Computed values

Within DFT-r2SCAN, BaNiZrS3 [Cmcm] is found to have a Vzz(Ba) of -6.35 ×10²¹ V/m², an electric field gradient asymmetry η at the barium nucleus of 0.79, a magnitude of the Ba quadrupole coupling constant of 36.2 MHz, a highest NQR transition frequency for Ba of 19.9 MHz, a Vzz(Ni) of -1.71 ×10²¹ V/m² and an electric field gradient asymmetry η at the nickel nucleus of 0.86.

Na2TlAsCl6 [R3] was studied in r2SCAN+rVV10, where its Vzz(Tl) equals 3.75 ×10²¹ V/m², its electric field gradient asymmetry η at the thallium nucleus equals 0.00, its Vzz(As) equals -0.58 ×10²¹ V/m², its electric field gradient asymmetry η at the arsenic nucleus equals 0.00, its magnitude of the As quadrupole coupling constant equals 4.39 MHz and its highest NQR transition frequency for As equals 2.19 MHz.

Within DFT-r2SCAN, NaYAs2O7 [C2] is found to have a Vzz(As) of 13.2 ×10²¹ V/m², an electric field gradient asymmetry η at the arsenic nucleus of 0.10, a magnitude of the As quadrupole coupling constant of 99.3 MHz and a highest NQR transition frequency for As of 49.7 MHz.

LaAgAl2 [R-3m] was studied in DFT-r2SCAN, where its Vzz(Al) equals 1.27 ×10²¹ V/m², its electric field gradient asymmetry η at the aluminum nucleus equals 0.06, its magnitude of the Al quadrupole coupling constant equals 4.49 MHz and its highest NQR transition frequency for Al equals 1.34 MHz.

Ag2CdSiSe3S [Cm] was studied in r2SCAN+rVV10, where its Vzz(S) equals 10.0 ×10²¹ V/m², its electric field gradient asymmetry η at the sulfur nucleus equals 0.43, its magnitude of the S quadrupole coupling constant equals 16.8 MHz and its highest NQR transition frequency for S equals 8.67 MHz.

Nb14IrGa [Cmmm] was studied in DFT-r2SCAN, where its Vzz(Ga) equals 6.59 ×10²¹ V/m², its electric field gradient asymmetry η at the gallium nucleus equals 0.18, its magnitude of the Ga quadrupole coupling constant equals 27.2 MHz and its highest NQR transition frequency for Ga equals 13.7 MHz.

Within DFT-r2SCAN, La6Ni2Ir [P21/c] is found to have a Vzz(Ni) of -6.75 ×10²¹ V/m², an electric field gradient asymmetry η at the nickel nucleus of 0.38, a magnitude of the Ni quadrupole coupling constant of 26.4 MHz and a highest NQR transition frequency for Ni of 13.5 MHz.

BaMg2PtAg [I4mm] was studied in DFT-r2SCAN, where its Vzz(Ba) equals 5.34 ×10²¹ V/m², its electric field gradient asymmetry η at the barium nucleus equals 0.00, its magnitude of the Ba quadrupole coupling constant equals 30.5 MHz, its highest NQR transition frequency for Ba equals 15.2 MHz, its Vzz(Mg) equals -1.21 ×10²¹ V/m² and its electric field gradient asymmetry η at the magnesium nucleus equals 0.24.

BaNbO2N [P4mm] was studied in DFT-r2SCAN, where its Vzz(Ba) equals 6.42 ×10²¹ V/m², its electric field gradient asymmetry η at the barium nucleus equals 0.00, its magnitude of the Ba quadrupole coupling constant equals 36.6 MHz, its highest NQR transition frequency for Ba equals 18.3 MHz, its Vzz(Nb) equals 1.49 ×10²¹ V/m² and its electric field gradient asymmetry η at the niobium nucleus equals 0.00.

BaAg6Se4 [P-6m2] was studied in DFT-r2SCAN, where its Vzz(Ba) equals -6.26 ×10²¹ V/m², its electric field gradient asymmetry η at the barium nucleus equals 0.00, its magnitude of the Ba quadrupole coupling constant equals 35.7 MHz and its highest NQR transition frequency for Ba equals 17.9 MHz.

Within r2SCAN+rVV10, TlI2Br6 [C2/c] is found to have a Vzz(Tl) of -19.5 ×10²¹ V/m², an electric field gradient asymmetry η at the thallium nucleus of 0.22, a Vzz(I) of 134 ×10²¹ V/m², an electric field gradient asymmetry η at the iodine nucleus of 0.59, a magnitude of the I quadrupole coupling constant of 2224 MHz and a highest NQR transition frequency for I of 630 MHz.

Bi2Fe2O7 [Fd-3m] was studied in r2SCAN+U, where its Vzz(Bi) equals -24.9 ×10²¹ V/m², its electric field gradient asymmetry η at the bismuth nucleus equals 0.00, its magnitude of the Bi quadrupole coupling constant equals 254 MHz, its highest NQR transition frequency for Bi equals 42.4 MHz, its Vzz(Fe) equals 1.51 ×10²¹ V/m² and its electric field gradient asymmetry η at the iron nucleus equals 0.00.

Mn2Pt4Cu3 [C2/m] was studied in DFT-r2SCAN, where its Vzz(Mn) equals 2.28 ×10²¹ V/m², its electric field gradient asymmetry η at the manganese nucleus equals 0.80, its magnitude of the Mn quadrupole coupling constant equals 18.2 MHz and its highest NQR transition frequency for Mn equals 4.97 MHz.

Within DFT-r2SCAN, LiYS2 [R-3m] is found to have a Vzz(S) of -0.29 ×10²¹ V/m², an electric field gradient asymmetry η at the sulfur nucleus of 0.00, a magnitude of the S quadrupole coupling constant of 0.479 MHz and a highest NQR transition frequency for S of 0.240 MHz.

Within DFT-r2SCAN, MgCoGa3 [Pnma] is found to have a Vzz(Mg) of 1.00 ×10²¹ V/m², an electric field gradient asymmetry η at the magnesium nucleus of 0.29, a magnitude of the Mg quadrupole coupling constant of 4.79 MHz, a highest NQR transition frequency for Mg of 1.41 MHz, a Vzz(Co) of -1.50 ×10²¹ V/m² and an electric field gradient asymmetry η at the cobalt nucleus of 0.80.

VO(AsO4) [Cc] was studied in DFT-r2SCAN, where its Vzz(V) equals 1.58 ×10²¹ V/m², its electric field gradient asymmetry η at the vanadium nucleus equals 0.92, its magnitude of the V quadrupole coupling constant equals 1.99 MHz, its highest NQR transition frequency for V equals 0.388 MHz, its Vzz(As) equals -3.35 ×10²¹ V/m² and its electric field gradient asymmetry η at the arsenic nucleus equals 0.79.